| Formula | Symmetry | System | Method | Result |
|---|---|---|---|---|
| KMgP3O9 | R3 | - | r²SCAN | ΔE(VB1–VB2) 0.00 eV |
| orthorhombic BaIn₂ | Imma, no. 74 | - | r²SCAN | intensity reflection coefficient at 450 nm 62 %; intensity reflection coefficient at 550 nm 60 %; intensity reflection coefficient at 633 nm 59 %; intensity reflection coefficient at 650 nm 59 % |
| triclinic MnAu₄Ga | P1̄, no. 2 | - | r²SCAN | Mn 3d electron count per atom (filled states) 5.5; occupied Mn 3d band centre relative to EF -3.57 eV; Au 5d electron count per atom (filled states) 9.7; occupied Au 5d band centre relative to EF -4.91 eV; Ga 4s electron count per atom (filled states) 1.4; occupied Ga 4s band centre relative to EF -6.71 eV |
| orthorhombic YNi₂Ga₅ | Immm, no. 71 | - | r²SCAN | ρλ figure of merit along the worst transport axis 16.7 ×10⁻¹⁶ Ω m² |
| ScNbAl4 | F-43m | - | r²SCAN | CIELAB lightness L* 80; a* 1; colour coordinate b* 2; C* (CIELAB color) 2 |
| tetragonal TiNb₂Mn | I4/mmm, no. 139 | - | r²SCAN | ε″ (interband, 3 eV) 24; ε″ (interband, 5 eV) 13 |
| rhombohedral In₁₂SnBi₇ | R3̄, no. 148 | - | r2SCAN+rVV10 | In 5s electron count per atom (filled states) 1.3; occupied In 5s band centre relative to EF -4.73 eV; In 5p electron count per atom (filled states) 1.7; Sn 5s electron count per atom (filled states) 1.7; occupied Sn 5s band centre relative to EF -6.44 eV; Sn 5p electron count per atom (filled states) 2.2 |
| orthorhombic GdSeBr | Pmmn, no. 59 | - | r2SCAN+rVV10 | NN Gd–Br separation 2.84 Å; NN Gd–Se separation 2.86 Å |
| monoclinic C₉H₁₁N₃O₂ | Cc, no. 9 | - | r2SCAN+rVV10 | avg. Bader charge (C) 0.23 e; avg. Bader charge (H) 0.20 e; avg. Bader charge (O) -0.80 e; avg. Bader charge (N) -0.87 e |
| tetragonal CaMgAg₅ | I4̄m2, no. 119 | - | r²SCAN | V/N 19.8 Å³/atom |
| trigonal Ra₂MnF₆ | P3̄m1, no. 164 | - | r2SCAN+U shifted to the HSE06 gap | n∞ 1.60; high-frequency dielectric constant 2.57; real refractive index (589 nm) 1.61; Δn (long-wavelength limit) 0.006; double refraction for 589 nm light 0.006; Abbe value 83 |
| monoclinic Rb₂Cr₂NpS₆ | C2/m, no. 12 | - | r²SCAN | occupied Np 5f band center relative to the valence band maximum -0.52 eV; S 3p electron count per atom (filled states) 4.7; occupied S 3p band center relative to the valence band maximum -2.46 eV |
| cubic Ni₄PdIn | F4̄3m, no. 216 | - | r²SCAN | heat of formation -0.06 eV atom⁻¹ |
| rhombohedral CoGa₄ | R3̄m, no. 166 | - | r²SCAN | average Bader volume of Co 13.7 Å³; average Bader volume of Ga 17.3 Å³ |
| orthorhombic NdIrIn₂ | Cmcm, no. 63 | - | r²SCAN | plasma frequency 3.89 eV; square root of the mean-square Fermi velocity 4.65 ×10⁵ m/s; product of resistivity and mean free path 16.1 ×10⁻¹⁶ Ω m²; plasma frequency along the direction where it is lowest 3.48 eV; largest intraband plasma frequency 4.21 eV; ρλ along the most favorable axis 13.5 ×10⁻¹⁶ Ω m² |
| tetragonal NiCu₄Au₃ | I4/mmm, no. 139 | - | r²SCAN | NN Cu–Au separation 2.59 Å; NN Ni–Cu separation 2.59 Å |
| triclinic Na₃ThPa₂Te₆ | P1̄, no. 2 | - | r2SCAN+rVV10 | magnetization M 0.41 Bohr magnetons per atom |
| CaAgScS3 | P21/m | - | HSE | calculated Eg 1.55 eV |
| rhombohedral Ca₃Pt₈Ag | R3m, no. 160 | - | r²SCAN | bare Drude plasma energy 4.41 eV; −ε′/ε″ (633 nm) 0.47; total solar absorptance of an opaque surface 36 %; visible light transmittance of a 10 nm film 27 %; hyperbolic bandwidth 0.00 eV; mean interband ε″ (800–2500 nm) 41 |
| monoclinic KPb₂MnBr₈ | P2/m, no. 10 | - | r2SCAN+U+rVV10 | average Bader volume of K 20.9 Å³; average Bader volume of Pb 24.8 Å³; average Bader volume of Mn 11.7 Å³; average Bader volume of Br 38.9 Å³ |
| Cu3Ag | C2/c | - | r²SCAN | real relative permittivity (n² − k²) at 633 nm -10; imaginary part of the dielectric function at 633 nm 6.2 |
| BeCrSnF6 | P1 | - | r2SCAN+U+rVV10 | saturation magnetic polarisation Js 0.38 T |
| tetragonal Ca₄PdAu₃ | I4/mmm, no. 139 | - | r²SCAN | average Bader volume of Ca 13.7 Å³; average Bader volume of Pd 30.6 Å³; average Bader volume of Au 32.8 Å³ |
| tetragonal Sc₈Rh | I4/mmm, no. 139 | - | r²SCAN | real relative permittivity (n² − k²) at 633 nm -4.1; imaginary part of the dielectric function at 633 nm 13 |
| RbC2N7O6 | P-1 | - | r²SCAN | shear modulus of elasticity 5.8 GPa; E 14.7 GPa; Poisson's ratio ν 0.27; volumetric mass density 2.31 g/cm^3; inverse volume compressibility 10.5 GPa; universal anisotropy index A^U 0.28 |
| tetragonal CuIn₅ | I4/mcm, no. 140 | - | r²SCAN | N(EF) 0.39 per eV per atom |
| orthorhombic CsMnPO₄ | Pna2₁, no. 33 | - | r2SCAN+U | E(VB) − E(VB−1) in the spin channel of the valence-band maximum 0.00 eV |
| tetragonal Ru₂PdPt₉ | P4/mmm, no. 123 | - | r²SCAN | V/N 15.1 Å³/atom |
| monoclinic La₃IrZn₃ | C2/m, no. 12 | 193Ir Mössbauer parameters | r²SCAN | Ir IS vs. Ir metal 1.76 mm/s |
| tetragonal VNi₁₅Al₄ | P4/mmm, no. 123 | - | r²SCAN | N(EF) 0.49 per eV per atom |
| Zr2PdZn | P4/mmm | - | r²SCAN | plasma frequency 4.11 eV; square root of the mean-square Fermi velocity 4.31 ×10⁵ m/s; product of resistivity and mean free path 13.1 ×10⁻¹⁶ Ω m²; plasma frequency along the direction where it is lowest 4.08 eV; largest intraband plasma frequency 4.16 eV; ρλ along the most favorable axis 12.9 ×10⁻¹⁶ Ω m² |
| hexagonal CaMg₂Al₆O₁₂ | P6̄, no. 174 | - | r²SCAN | effective mass of conduction electrons within the a–b plane 22 mₑ; electron mass parallel to the c-axis 0.45 mₑ |